DFT results

HfZrSe4 (space group C2/m), 2D form, number of layers: 2
functional: DFT (LDA)
theoretical band gap: 0.27 eV

NaLiC2 (space group Imm2)
functional: HSE06@PBE
theoretical band gap: 4.72 eV